Q: What does RPBE//rev-vdW-DF2 give for the reaction 5 PtSi(s) + Pt(acac)2(g) → 3 Pt2Si(s) + 2 SiO2(s) + 13/2 C(s) + 7/2 CH4(g) (acac: acetylacetonate) (remark: this method missed its lab check, putting depositions too far uphill)?
A: The electronic reaction energy is -11.57 eV, the reaction free energy with each gas at 1 bar (200 °C) is -12.60 eV, the reaction free energy with each gas at 1 bar (300 °C) is -12.78 eV and the reaction free energy with each gas at 1 bar (400 °C) is -12.94 eV.

Task: estimate the r2SCAN+rVV10//rev-vdW-DF2 result for the reaction 3 Al(C2H5)3(g) + RhF6(g) → RhAl(s) + 2 AlF3(g) + 9 C2H4(g) + 9/2 H2(g) (remark: this method missed its lab check, putting depositions too far uphill).
Answer: electronic reaction energy -8.29 eV, reaction free energy with each gas at 1 bar (200 °C) -16.76 eV, reaction free energy with each gas at 1 bar (300 °C) -18.26 eV and reaction free energy with each gas at 1 bar (400 °C) -19.74 eV

Task: estimate the r2SCAN+rVV10//rev-vdW-DF2 result for the reaction Mo((CH3)3CN)2(N(CH3)2)2(g) + 2/3 (CH3)2NNH2(g) → Mo(s) + 8/3 CH3C(CH3)NH(g) + 5/3 HN(CH3)2(g) + CH3NCH2(g) (remark: this method missed its lab check, putting depositions too far uphill).
Answer: electronic reaction energy 1.90 eV, reaction free energy with each gas at 1 bar (200 °C) -1.27 eV, reaction free energy with each gas at 1 bar (300 °C) -1.89 eV and reaction free energy with each gas at 1 bar (400 °C) -2.49 eV

Q: What does optB88-vdW//rev-vdW-DF2 give for the reaction Ir(CH2CHCHCH2)Cp(g) + 121/12 O2(g) → Ir(s) + 9 CO2(g) + 10/3 H2(g) + 13/6 H2O(g) (remark: this method missed its lab check, putting depositions too far uphill)?
A: The electronic reaction energy is -42.65 eV, the reaction free energy with each gas at 1 bar (200 °C) is -44.68 eV, the reaction free energy with each gas at 1 bar (300 °C) is -45.05 eV and the reaction free energy with each gas at 1 bar (400 °C) is -45.43 eV.

Task: estimate the RPBE//rev-vdW-DF2 result for the reaction Ti(N(CH3)2)2Cl2(g) + 2 SiCl4(g) + 4 H2(g) → TiSi2(s) + 2 CH3NCH2(g) + 10 HCl(g) (remark: this method missed its lab check, putting depositions too far uphill).
Answer: electronic reaction energy 9.53 eV, reaction free energy with each gas at 1 bar (200 °C) 5.62 eV, reaction free energy with each gas at 1 bar (300 °C) 4.88 eV and reaction free energy with each gas at 1 bar (400 °C) 4.14 eV

Q: What does RPBE//rev-vdW-DF2 give for the reaction Co(CH2CHCH2)(CO)3(g) + 2 SiH3CH3(g) → CoSi2(s) + 3/2 C2H4(g) + C2H2(g) + 3 CO(g) + 9/2 H2(g) (remark: this method missed its lab check, putting depositions too far uphill)?
A: The electronic reaction energy is 4.81 eV, the reaction free energy with each gas at 1 bar (200 °C) is -0.08 eV, the reaction free energy with each gas at 1 bar (300 °C) is -0.95 eV and the reaction free energy with each gas at 1 bar (400 °C) is -1.83 eV.

Q: What does rev-vdW-DF2 give for the reaction 8/3 CoAl(s) + Co(CO)4(g) → 4/3 Al2O3(s) + 11/3 Co(s) + 4 C(s) (remark: this method missed its lab check, putting depositions too far uphill)?
A: The electronic reaction energy is -13.16 eV, the reaction free energy with each gas at 1 bar (200 °C) is -11.29 eV, the reaction free energy with each gas at 1 bar (300 °C) is -10.92 eV and the reaction free energy with each gas at 1 bar (400 °C) is -10.54 eV.

Task: estimate the rev-vdW-DF2 result for the heterogeneous reaction Pt(PF3)4(gas) + SiH4(gas) → PtSi(solid) + 4 PF3(gas) + 2 H2(gas) (remark: this method missed its lab check, putting depositions too far uphill).
Answer: electronic reaction energy 0.16 eV, reaction free energy with each gas at 1 bar (200 °C) -2.91 eV, reaction free energy with each gas at 1 bar (300 °C) -3.48 eV and reaction free energy with each gas at 1 bar (400 °C) -4.05 eV

Task: estimate the optB88-vdW//rev-vdW-DF2 result for the reaction Ir(Me-amd)(CO)2(g) + SiH3CH3(g) → IrSi(s) + 3/2 CH3CHNCH3(g) + 1/2 CH2NH(g) + 2 CO(g) + 3/2 H2(g) (Me-amd: N,N'-dimethylacetamidinate) (remark: this method missed its lab check, putting depositions too far uphill).
Answer: electronic reaction energy 1.17 eV, reaction free energy with each gas at 1 bar (200 °C) -1.25 eV, reaction free energy with each gas at 1 bar (300 °C) -1.70 eV and reaction free energy with each gas at 1 bar (400 °C) -2.14 eV

Q: What does optB88-vdW//rev-vdW-DF2 give for the reaction 53/16 Mo3Si(s) + SiH3N(CH3)2(g) → 19/16 Mo5Si3(s) + 1/4 Si3N4(s) + 2 Mo2C(s) + 9/2 H2(g) (remark: not checked against measurements)?
A: The electronic reaction energy is -1.66 eV, the reaction free energy with each gas at 1 bar (200 °C) is -4.09 eV, the reaction free energy with each gas at 1 bar (300 °C) is -4.44 eV and the reaction free energy with each gas at 1 bar (400 °C) is -4.81 eV.

Task: estimate the RPBE//rev-vdW-DF2 result for the reaction RhH(PF3)4(g) + 2 H2O2(g) → Rh(s) + 4 POF3(g) + 5/2 H2(g) (remark: this method missed its lab check, putting depositions too far uphill).
Answer: electronic reaction energy -6.28 eV, reaction free energy with each gas at 1 bar (200 °C) -8.64 eV, reaction free energy with each gas at 1 bar (300 °C) -9.03 eV and reaction free energy with each gas at 1 bar (400 °C) -9.41 eV

Task: estimate the RPBE//rev-vdW-DF2 result for the reaction 3 Ir(acac)(CO)2(g) + SiHCl3(g) + H2(g) → Ir3Si(s) + 3 CH3C(O)CHCCH2(g) + 3/2 CO2(g) + 9/2 CO(g) + 3 HCl(g) + 3/2 H2O(g) (acac: acetylacetonate) (remark: this method missed its lab check, putting depositions too far uphill).
Answer: electronic reaction energy 8.09 eV, reaction free energy with each gas at 1 bar (200 °C) 1.09 eV, reaction free energy with each gas at 1 bar (300 °C) -0.23 eV and reaction free energy with each gas at 1 bar (400 °C) -1.54 eV

Task: estimate the optB88-vdW//rev-vdW-DF2 result for the reaction Ta(CH3)3Cl2(g) + 7 SiH4(g) → TaSi2(s) + 3 SiH3CH3(g) + 2 SiH3Cl(g) + 13/2 H2(g) (remark: this method missed its lab check, putting depositions too far uphill).
Answer: electronic reaction energy -2.84 eV, reaction free energy with each gas at 1 bar (200 °C) -4.63 eV, reaction free energy with each gas at 1 bar (300 °C) -4.98 eV and reaction free energy with each gas at 1 bar (400 °C) -5.35 eV

Q: What does optB88-vdW//rev-vdW-DF2 give for the reaction 3 Mo(C6H6)2(g) + 6 SiH2I2(g) → Mo3Si(s) + 6 C6H6(g) + SiI4(g) + 4 SiI2(g) + 6 H2(g) (remark: this method missed its lab check, putting depositions too far uphill)?
A: The electronic reaction energy is -1.02 eV, the reaction free energy with each gas at 1 bar (200 °C) is -6.54 eV, the reaction free energy with each gas at 1 bar (300 °C) is -7.62 eV and the reaction free energy with each gas at 1 bar (400 °C) is -8.71 eV.

Task: estimate the r2SCAN+rVV10//rev-vdW-DF2 result for the reaction of RuCl4 gas with 2 CH3OH gas to form solid ruthenium, 2 HCHO(g) and 4 HCl(g) (remark: this method missed its lab check, putting depositions too far uphill).
Answer: electronic reaction energy 0.81 eV, reaction free energy with each gas at 1 bar (200 °C) -1.52 eV, reaction free energy with each gas at 1 bar (300 °C) -1.90 eV and reaction free energy with each gas at 1 bar (400 °C) -2.28 eV

Task: estimate the RPBE//rev-vdW-DF2 result for the reaction Ru(EtCp)2(g) + SiH3CH3(g) → RuSi(s) + 2 cyclo[C(CHCH3)CHCHCHCH](g) + 1/7 cyclo[C(CCH2)CHCHCHCH](g) + 25/7 H2(g) (remark: this method missed its lab check, putting depositions too far uphill).
Answer: electronic reaction energy 2.09 eV, reaction free energy with each gas at 1 bar (200 °C) -0.92 eV, reaction free energy with each gas at 1 bar (300 °C) -1.43 eV and reaction free energy with each gas at 1 bar (400 °C) -1.94 eV

Q: What does r2SCAN+rVV10//rev-vdW-DF2 give for the reaction 2 Ru(C6H6)(chd)(g) + 6 SiH3Cl(g) → Ru2Si3(s) + 2 C6H6(g) + 3 SiCl2(g) + 6 C2H2(g) + 11 H2(g) (chd: 1,3-cyclohexadiene) (remark: this method missed its lab check, putting depositions too far uphill)?
A: The electronic reaction energy is 14.47 eV, the reaction free energy with each gas at 1 bar (200 °C) is 3.74 eV, the reaction free energy with each gas at 1 bar (300 °C) is 1.80 eV and the reaction free energy with each gas at 1 bar (400 °C) is -0.16 eV.

Q: What does r2SCAN+rVV10//rev-vdW-DF2 give for the reaction 1/2 [NiCl2]2(g) + 1/2 SiH2Cl2(g) → Ni(s) + 1/2 SiCl4(g) + HCl(g) (remark: this method missed its lab check, putting depositions too far uphill)?
A: The electronic reaction energy is -1.35 eV, the reaction free energy with each gas at 1 bar (200 °C) is -1.42 eV, the reaction free energy with each gas at 1 bar (300 °C) is -1.43 eV and the reaction free energy with each gas at 1 bar (400 °C) is -1.44 eV.

Q: What does rev-vdW-DF2 give for the reaction MoCl4(g) + 4 SiH3N(CH3)2(g) → MoSi2(s) + 4 HN(CH3)2(g) + 2 SiCl2(g) + 4 H2(g) (remark: this method missed its lab check, putting depositions too far uphill)?
A: The electronic reaction energy is -0.66 eV, the reaction free energy with each gas at 1 bar (200 °C) is -3.40 eV, the reaction free energy with each gas at 1 bar (300 °C) is -3.98 eV and the reaction free energy with each gas at 1 bar (400 °C) is -4.55 eV.

Task: estimate the optB88-vdW//rev-vdW-DF2 result for the reaction 3/2 [RhCl(CO)2]2(g) + 11/4 Si2H6(g) → Rh3Si4(s) + 3/2 SiCl2(g) + 6 CO(g) + 33/4 H2(g) (remark: this method missed its lab check, putting depositions too far uphill).
Answer: electronic reaction energy -0.88 eV, reaction free energy with each gas at 1 bar (200 °C) -8.22 eV, reaction free energy with each gas at 1 bar (300 °C) -9.60 eV and reaction free energy with each gas at 1 bar (400 °C) -10.97 eV

Q: What does rev-vdW-DF2 give for the reaction Ru(chd)(CO)3(g) → Ru(s) + 11/2 C(s) + 3/2 CO2(g) + 2 CH4(g) (chd: 1,3-cyclohexadiene) (remark: this method missed its lab check, putting depositions too far uphill)?
A: The electronic reaction energy is -3.62 eV, the reaction free energy with each gas at 1 bar (200 °C) is -4.99 eV, the reaction free energy with each gas at 1 bar (300 °C) is -5.26 eV and the reaction free energy with each gas at 1 bar (400 °C) is -5.51 eV.

Task: estimate the rev-vdW-DF2 result for the reaction CoCp(CO)2(g) + 1/2 H2(g) → Co(s) + CpH(g) + 2 CO(g) (remark: this method missed its lab check, putting depositions too far uphill).
Answer: electronic reaction energy 1.75 eV, reaction free energy with each gas at 1 bar (200 °C) 0.60 eV, reaction free energy with each gas at 1 bar (300 °C) 0.37 eV and reaction free energy with each gas at 1 bar (400 °C) 0.14 eV

Task: estimate the rev-vdW-DF2 result for the reaction 6 Al(CH3)3(g) + 1/2 [ScBr3]2(g) → Al3Sc(s) + 3 AlBr(g) + 18 CH3(g) (remark: this method missed its lab check, putting depositions too far uphill).
Answer: electronic reaction energy 36.78 eV, reaction free energy with each gas at 1 bar (200 °C) 25.95 eV, reaction free energy with each gas at 1 bar (300 °C) 24.03 eV and reaction free energy with each gas at 1 bar (400 °C) 22.14 eV

Task: estimate the r2SCAN+rVV10//rev-vdW-DF2 result for the deposition of NiSi2(s) from Ni(PF3)4(g) and 2/3 Si3H8(g), releasing 4 PF3(g) and 8/3 H2(g) (remark: this method missed its lab check, putting depositions too far uphill).
Answer: electronic reaction energy 1.09 eV, reaction free energy with each gas at 1 bar (200 °C) -2.39 eV, reaction free energy with each gas at 1 bar (300 °C) -3.03 eV and reaction free energy with each gas at 1 bar (400 °C) -3.67 eV